Compound & Symmetry & Case & Functional & Remark & Result \\
\hline
tetragonal NbP & I4$_{1}$md & - & DFT (PBEsol) & - & lowest optical phonon at the zone centre (negative if imaginary) 180.7 cm⁻¹ \\
Ru3WO8 & R-3 & +0.8% biaxial strain in the (0001) plane & DFT (PBEsol) & - & volume 9.7 Å³/atom \\
ordered WS$_{1.5}$Se$_{0.5}$ & - & sheet, uniaxially strained by +1.5% along a shortest lattice vector & LDA (VWN) & - & calculated band gap 1.77 eV \\
monoclinic ordered Pt$_{2}$Ge$_{0.25}$Si$_{0.75}$ & P2/m & (001) in-plane biaxial strain of +1% & rSCAN & doubtful: it includes the strain energy of another functional's geometry & energy relative to the unstrained cell 0.269 meV/atom \\
PtCu3 & Pm-3m & - & DFT (r2SCAN) & - & volume 12.6 Å³/atom \\
PbTiO2Te & P4mm & - & GW (G0W0@LDA) & - & calculated smallest direct gap 1.426 eV \\
orthorhombic CuInPI & I2$_{1}$2$_{1}$2$_{1}$ & - & DFT (PBEsol) & - & lattice constant a 5.747 Å; lattice constant b 6.010 Å; lattice constant c 12.19 Å; density 5.307 g/cm³; mean distance to the nearest neighbour 2.418 Å; shortest distance from I to its first shell of neighbours 2.719 Å \\
trigonal CsBiMo$_{2}$O$_{8}$ & P$\bar{3}$m1 & - & PET-OMat-S (machine-learned potential) & - & shear modulus (Hill average) 10.49 GPa; Young's modulus (Hill average) 26.94 GPa; elastic constant C11 49.03 GPa; elastic constant C12 22.89 GPa; elastic constant C13 11.19 GPa; elastic constant C33 21.12 GPa \\
rhombohedral ordered Mg$_{0.5}$Zn$_{0.5}$Si$_{0.5}$Ge$_{0.5}$O$_{3}$ & R3 & (0001) in-plane biaxial strain of -1.5% & DFT (PBE) & - & lattice constant a 4.836 Å; lattice constant c 14.02 Å; density 5.025 g/cm³; mean distance to the nearest neighbour 1.850 Å; shortest distance from Ge to its first shell of neighbours 1.863 Å; longest distance from Ge to its first shell of neighbours 1.954 Å \\
orthorhombic SnPbGeSi & Pmm2 & (001) in-plane biaxial strain of -1.5% & DFT (PBEsol) & - & density of states within about 0.4 eV of the Fermi level 0.102 states/eV per atom; energy relative to the unstrained cell 3.454 meV/atom; mean in-plane stress, positive in tension -1.227 GPa \\
monoclinic AlNbO$_{4}$ & - & +1% [001] uniaxial strain & DFT (PBEsol) & doubtful & electron effective mass 1.29 m_e \\
tetragonal MnFe$_{2}$Ni$_{3}$ & P4/mmm & - & DFT (PBE) & - & formation energy -0.02 eV/atom \\
cubic HfCo$_{2}$ & Fd$\bar{3}$m & (001) in-plane biaxial strain of -1% & AM05 & - & density of states within about 0.2 eV of the Fermi level 1.333 states/eV per atom; spin polarisation near the Fermi level -0.65 %; largest spin moment on one atom 0.250 μB \\
trigonal K$_{2}$PdC$_{2}$ & P$\bar{3}$m1 & - & DFT (PBE) & - & volume 24.8 Å³/atom \\
trigonal PbSiGe$_{2}$ & P3m1 & P = 1.5 GPa & PET-MAD-S 1.6 (machine-learned potential) & - & volume 25.7 Å³/atom \\
Si3C2Ge & I-4m2 & -4.5% biaxial strain in the (001) plane & DFT (LDA) & - & density of states within about 0.2 eV of the Fermi level 0.291 states/eV per atom; mean in-plane stress, positive in tension -9.277 GPa \\
GaAlSe3 & Cm & - & MACE-MPA-0 (machine-learned potential) & - & formation energy -0.63 eV/atom \\
tetragonal LaIn$_{6}$ & P4/nbm & - & rSCAN & - & volume 27.4 Å³/atom \\
hexagonal ordered InGa$_{0.5}$Al$_{0.5}$O$_{3}$ & P$\bar{6}$m2 & - & PBEsol+D3 & - & hole mass (harmonic mean over directions) 1.671 m_e \\
RbF & Fm-3m & +1% uniaxial strain along [110] & DFT (PBE) & - & energy relative to the unstrained cell 0.259 meV/atom; uniaxial stress, positive in tension 0.360 GPa \\
In3GaN4 & P1 & Cm order with 42% unlike pairs & GFN1-xTB (tight binding) & - & volume 16.1 Å³/atom \\
orthorhombic AgIn & Imma & - & DFT (r2SCAN) & - & formation energy 0.01 eV/atom \\
tetragonal Pb$_{2}$RuNbO$_{6}$ & I4/m & - & DFT (LDA) & - & magnetic moment 0.10 μB/atom \\
cubic TiSiO$_{4}$ & F$\bar{4}$3m & - & DFT (r2SCAN) & doubtful: it includes the strain energy of another functional's geometry & formation energy -3.12 eV/atom \\